DFT results

Within r2SCAN+rVV10, a shorted capacitor of tetragonal (P4mm) PbZr0.5Ti0.5O3 (001) between TiC(001) electrodes (16 cation planes thick, ending in (Zr,Ti)O2 below and PbO above, ordered alloy, rock-salt TiC strained to fit the film, abrupt single-domain model, polarized toward the top interface, at the interface that the polarization points away from) (remark: not checked against measurements; the electrode is strained by up to 7.7%) is found to have an areal density of contacts from the film's Zr to the electrode's Ti of 12.6 per nm², a shortest length of contacts from the film's Zr to the electrode's Ti of 3.10 Å and a mean length of contacts from the film's Zr to the electrode's Ti of 3.11 Å.